Computed values

1. surface reaction Ru(CH3C(CH2)CH3)Cl3(ads) → RuCl3(ads) + CH3C(CH2)CH3(ads) on RuAl(110) with mixed Al/Ru termination: rev-vdW-DF2 (remark: this method puts whole depositions too far uphill) energy of reaction with all species adsorbed separately 0.10 eV
2. wurtzite AlN, Ag on the Al site, charge +1, spin 3/2, about C3v symmetry, nucleus: Al with 4 N at 1.88 to 1.89 Å, 3.14 Å from the atom with the most spin, mean of 3 alike: DFT-HSE06 (remark: the isotropic part lacks core polarization) ²⁷Al isotropic hyperfine coupling constant -4.49 MHz, axial part b of the aluminum-27 hyperfine interaction (A∥ = A_iso + 2b) 0.38 MHz